First-principles data

When the band of the Mo-O stretch of O bonded to C and three Mo (the higher in wavenumber of 2 such; one mode per cell) at the reacting site before the step OMe* → O* + CH3* (earlier: OMe is adsorbed alone) on bare molybdenum (110) substrate (1.1 nm² per periodic cell) is calculated with PBEsol (remark: not checked against measurements), the IR intensity per cell from the dynamic dipole normal to the surface is 0.0 km/mol.
We ran r²SCAN+rVV10 on the band of the symmetric N-H stretch of NH2 bonded to Ge (one mode per cell) at the reacting site after the step NH3(g) → NH2* + H* (at the two atoms of one dimer (bare Ge and bare Ge)) on H/Si(001)-(2×1) (fully covered apart from the reacting sites) (2.4 nm² per periodic cell) (remark: not checked against measurements; the product may have lower forms) and found that its IR intensity per cell from the dynamic dipole normal to the surface is 2.2 km/mol.
We ran PBEsol on the band of the Si-O stretch of O bonded to Ge and Si (mixed with the Ge-O stretch of O bonded to Ge and Si; one mode per cell) at the reacting site after the step Ge-O-H* + Hf(NMe2)4 → Ge-O-Hf(NMe2)3* + HNMe2 (earlier: GeCl4 binds at O-H and loses Cl as HCl, then H2O replaces the grafted group's Cl with OH, releasing HCl (three times)) on low-cristobalite SiO₂(101) (single-silanol coverage: 4.9 nm⁻²) (1.6 nm² per periodic cell) (remark: not checked against measurements; the product may have lower forms) and found that its IR intensity per cell from the dynamic dipole normal to the surface is 160 km/mol.
We ran PBEsol on the band of the bend of SiH bonded to Cl and two Ir (the lower in wavenumber of 2 such; one mode per cell) at the reacting site before the step SiH2Cl* → SiH2* + Cl* (earlier: SiH2Cl2 dissociates at its bond to Cl) on bare iridium (111) substrate (1.0 nm² per periodic cell) (remark: not checked against measurements; one H had left the Si atom beforehand, which the equation doesn't show) and found that its IR intensity per cell from the dynamic dipole normal to the surface is 1.6 km/mol.
We ran PBEsol on the band of the Si-N stretch of NH2 bonded to Si (3 modes per cell) at the reacting site before the step N-H* + Si(nPr)(OMe)3 → N-Si(nPr)(OMe)2* + MeOH on β-Si₃N₄(0001) (NH₂: 6.0 nm⁻², NH: 6.0 nm⁻²) (1.5 nm² per periodic cell) (remark: not checked against measurements) and found that its IR intensity per cell from the dynamic dipole normal to the surface is 54 km/mol.
When the band of the rock of CH3 bonded to Si (mixed with the antisymmetric Si-C stretch of CH3 bonded to Si; the 2nd highest in wavenumber of 3 such; 2 modes per cell) at the reacting site after the step SiMe3(NMe2) → SiMe3* + NMe2* on Ru(0001), with a quarter layer of O in hcp hollows (2×2) (1.0 nm² cell) is calculated with PBEsol (remark: not checked against measurements; the product may have lower forms), the IR intensity per cell from the dynamic dipole normal to the surface is 0.2 km/mol.
We ran PBEsol on the band of the bend of CH bonded to two C and Ru (the 2nd highest in wavenumber of 6 such; one mode per cell) at the reacting site after the step RuCp2 → Ru(C5H5)* + C5H5* on bare tungsten (110) substrate (1.1 nm² per periodic cell) (remark: not checked against measurements; the product may have lower forms) and found that its IR intensity per cell from the dynamic dipole normal to the surface is 0.0 km/mol.
We ran rev-vdW-DF2 on the band of the bend of OH bonded to Ga (the lower in wavenumber of 2 such; 2 modes per cell) at the reacting site after the step O-H* + MoO2Cl2 → O-MoO2Cl* + HCl on OH/H-terminated GaAs(110) (one OH on each surface Ga, one H on each surface As) (1.4 nm² per periodic cell) (remark: not checked against measurements; the product may have lower forms) and found that its IR intensity per cell from the dynamic dipole normal to the surface is 5.7 km/mol.
When the band of the Al-O stretch of OH bonded to two Al and Hf (one mode per cell) at the reacting site before the step O-HfCl3* + H2O → O-HfCl2(OH)* + HCl (earlier: HfCl4 binds at O-H and loses Cl as HCl) on hydroxylated α-Al₂O₃(0001) surface with 15.3 bridging OH groups per nm² (1.4 nm² per periodic cell) is calculated with PBEsol (remark: not checked against measurements; less sure, as it couples to atoms that were held), the IR intensity per cell from the dynamic dipole normal to the surface is 11 km/mol.
We ran r²SCAN+rVV10 on the band of the C-H stretch of CH bonded to two C and Ru (5 modes per cell) at the reacting site after the step RuCp2 → Ru(C5H5)* + C5H5* on bare aluminum (111) substrate (1.1 nm² per periodic cell) (remark: not checked against measurements; the product may have lower forms) and found that its IR intensity per cell from the dynamic dipole normal to the surface is 2.9 km/mol.
We ran PBEsol on the band of the antisymmetric N-H stretch of weakly hydrogen-bonded NH2 bonded to Al (2 modes per cell) at the reacting site before the step N-H* + N-Hf(NH2)3* → (N)2Hf(NH2)2* + NH3 (earlier: HfCl4 binds at N-H and loses Cl as HCl, then NH3 replaces the grafted group's Cl with NH2, releasing HCl (three times)) on NH₂/H-terminated AlN(101̄0) (one NH₂ on each surface Al, one H on each surface N) (0.9 nm² per periodic cell) (remark: not checked against measurements; another conformer than in r2SCAN+rVV10; rough, from few k-points) and found that its IR intensity per cell summed over both in-plane directions is 170 km/mol.
When the band of the rock of CH3 bonded to Si (the 3rd highest in wavenumber of 3 such; one mode per cell) at the reacting site after the step O-H* + SiMe3Cl → O-SiMe3* + HCl on hydroxyl-terminated monoclinic HfO₂(1̄11) with 2.3 terminal and 2.3 bridged OH per nm² (1.3 nm² per periodic cell) is calculated with r²SCAN+rVV10 (remark: not checked against measurements; the product may have lower forms), the IR intensity per cell from the dynamic dipole normal to the surface is 0.0 km/mol.
We ran PBEsol on the band of the twist of CH2 bonded to C and N (3 modes per cell) at the reacting site after the step Si-H* + Hf(NEtMe)4 → Si-Hf(NEtMe)3* + HNEtMe on Si0.5Ge0.5(100)-(2×1), with one H on each dimer atom (1.2 nm² cell) (remark: not checked against measurements; one random arrangement of the alloy; the product may have lower forms) and found that its IR intensity per cell from the dynamic dipole normal to the surface is 3.0 km/mol.
We ran rev-vdW-DF2 on the band of the bend of OH bonded to two Zr (the highest in wavenumber of 4 such; 3 modes per cell) at the reacting site before the step O-H* + SiMe3(NMe2) → O-SiMe3* + HNMe2 on hydroxylated m-ZrO₂(001) with 7.5 bridging OH/nm² (1.1 nm² per periodic cell) (remark: not checked against measurements) and found that its IR intensity per cell from the dynamic dipole normal to the surface is 4.1 km/mol.
When the band of the bend of OH bonded to Ga and In (the highest in wavenumber of 4 such; one mode per cell) at the reacting site before the step O-H* + O-WF5* → (O)2WF4* + HF (earlier: WF6 binds at O-H and loses F as HF) on amorphous InGaZnO4 with 6.9 OH per nm² (1.2 nm² cell) is calculated with rev-vdW-DF2 (remark: not checked against measurements; one small patch, and a learned potential made the glass), the IR intensity per cell from the dynamic dipole normal to the surface is 3.5 km/mol.
When the band of the bend of GeH bonded to three Ge (2 modes per cell) at the reacting site after the step PH3(g) → PH2* + H* (at the two atoms of one dimer (bare Ge and bare Ge)) on germanium (001) (clean, 2x1 reconstruction) (2.6 nm² per periodic cell) is calculated with PBEsol (remark: not checked against measurements; the product may have lower forms), the IR intensity per cell from the dynamic dipole normal to the surface is 0.5 km/mol.
When the band of the rock of CH3 bonded to Si (the 3rd highest in wavenumber of 3 such; one mode per cell) at the reacting site after the step N-H* + SiMe3(NMe2) → N-SiMe3* + HNMe2 on NH₂/H-terminated GaN(101̄0) (one NH₂ on each surface Ga, one H on each surface N) (1.0 nm² per periodic cell) is calculated with PBEsol (remark: not checked against measurements; another conformer than in r2SCAN+rVV10; the product may have lower forms; rough, from few k-points), the IR intensity per cell summed over both in-plane directions is 3.8 km/mol.
When the band of the torsion of OH bonded to Si (mixed with the motion of the slab's own bonds; 2 modes per cell) at the reacting site before the step O-H* + MoO2Cl2 → O-MoO2Cl* + HCl on 4H-SiC(0001), with one OH on each top Si atom (1.0 nm² cell) is calculated with PBEsol (remark: not checked against measurements; an idealized termination; less sure, as it couples to atoms that were held; rough, from few k-points), the IR intensity per cell summed over both in-plane directions is 130 km/mol.
When the band of the rock of CH3 bonded to N (the highest in wavenumber of 3 such; one mode per cell) at the reacting site after the step SiMe3(NMe2) → SiMe3* + NMe2* on bare rhodium (111) substrate (1.0 nm² per periodic cell) is calculated with r²SCAN+rVV10 (remark: not checked against measurements; the product may have lower forms), the IR intensity per cell from the dynamic dipole normal to the surface is 0.4 km/mol.